Calculated properties

According to DFT-PBEsol, the (001) Ti$_{3}$Rh$_{2}$Pt$_{2}$ surface (C2/m, monoclinic) (12.6 Å thick film) has a density of states within about 0.2 eV of the Fermi level of 0.834 states/eV per atom.